First-principles data

compound; space group; system; theory; remark; result
tetragonal GeO2; -; complex of a Sb-for-Ge substitution and a Si-for-Ge substitution (SbGe–SiGe), defect charge +1, point group C2v; PBEsol at r²SCAN's lattice; -; mean distance from Si to 4 O neighbours (for the defect's Si) 1.784 Å
zincite (ZnO); -; complex of a Na-for-Zn substitution and a Si-for-Zn substitution (NaZn–SiZn), charge state +1, C1 symmetry; RPBE at r²SCAN's lattice; -; mean distance from Si to 4 O neighbours (for the defect's Si) 1.663 Å
monoclinic ZrO2; P21/c; Si on Zr's site next to Si on Zr's site, charge 0, C1 symmetry; r2SCAN; -; "mean distance from Si to 4 O neighbours (for the defect's Si with the shorter distance to its nearest O, 72-site cell, one k-point) 1.652 Å; mean distance from Si to 3 O neighbours (for the defect's Si with the longer distance to its nearest O, 72-site cell, one k-point) 1.786 Å; net spin moment 0 μB"
HfO2; Pca2_1, No. 29; complex of a Si-for-Hf substitution and the O vacancy (SiHf–VO), C1-symmetric defect at the 3-fold O site, q = +2; RPBE at r²SCAN's lattice; the structure may be metastable in r2SCAN; mean distance from Si to 4 O neighbours (for the defect's Si) 1.698 Å